{"compound": "CsBiMoSe5", "space_group": "Pmna", "method": "r2SCAN", "net magnetization [Bohr magnetons per atom]": 0.0}
{"compound": "cubic TiMoMn₄", "space_group": "F4̄3m, cubic", "method": "r2SCAN", "average volume per atom [Å³ per atom]": 14}
{"compound": "monoclinic La₆VN", "space_group": "P2₁/m, monoclinic", "method": "r2SCAN", "ΔHf [eV atom⁻¹]": -0.4}
{"compound": "CaBi", "space_group": "P63/mmc", "method": "r2SCAN", "average volume per atom [Å³ per atom]": 34}
{"compound": "tetragonal SrLaFeTcO₆", "space_group": "P4/mmm, tetragonal", "method": "r²SCAN+U", "average volume per atom [Å³ per atom]": 12}
{"compound": "monoclinic TiV₂O₅", "space_group": "Cc, monoclinic", "method": "r²SCAN+U", "shear modulus μ [GPa]": 92, "Young's modulus (Y) [GPa]": 240}
{"compound": "rhombohedral Zr₃NbSe₈", "space_group": "R3̄m, rhombohedral", "method": "r²SCAN+rVV10", "average volume per atom [Å³ per atom]": 25}
{"compound": "monoclinic Au₂Ga₂SiO₄", "space_group": "Cm, monoclinic", "system": "nonmagnetic calculation", "method": "r2SCAN", "ΔHf [eV atom⁻¹]": -1.6}
{"compound": "trigonal MgSc₂GaZrN₅", "space_group": "P3m1, trigonal", "method": "r2SCAN", "B0 [GPa]": 192}
{"compound": "monoclinic TeSe₂", "space_group": "C2, monoclinic", "method": "r²SCAN+D4", "B0 [GPa]": 19}
{"compound": "tetragonal Co₉Si₄B₂", "space_group": "I4̄2m, tetragonal", "method": "PBEsol+DMFT at 600 K with a fixed double counting, paramagnetic", "DMFT-calculated electronic gap of the paramagnet [eV]": 0.0, "mass renormalisation factor within DMFT": 1.46, "DMFT Sommerfeld coefficient per mole of formula units [mJ/(mol K²)]": 53.4, "max. local √⟨m_z²⟩ (DMFT) [Bohr magnetons]": 1.40, "largest dynamically screened local magnetic moment along a single axis in the paramagnetic phase (DMFT) [Bohr magnetons]": 0.24}
{"compound": "hexagonal LiFe₃Pt₂O₉", "space_group": "P6₃/mcm, hexagonal", "method": "r²SCAN+U", "average volume per atom [Å³ per atom]": 11}
{"compound": "tetragonal CrGe₂", "space_group": "I4/mcm, tetragonal", "system": "(112) face", "method": "r2SCAN", "specific surface energy [J/m2]": 1.1}
{"compound": "orthorhombic Y₂MoO₇", "space_group": "Immm, orthorhombic", "method": "r²SCAN+rVV10", "net magnetization [Bohr magnetons per atom]": 0.0}
{"compound": "orthorhombic Mn₂SiO₆", "space_group": "Pbcn, orthorhombic", "method": "HSE06", "computed minimum direct band gap [eV]": 2.95, "mass density [g/cm3]": 5.07, "formation energy with respect to competing phases [meV per atom]": 107}
{"compound": "tetragonal Mo₆AgC", "space_group": "P4/nmm, tetragonal", "method": "r2SCAN", "mass density [g/cm3]": 9.85, "formation energy with respect to competing phases [meV per atom]": 92, "cohesive energy (E_coh) [eV atom⁻¹]": 5.49, "density of states at the Fermi energy [per eV per atom]": 0.50}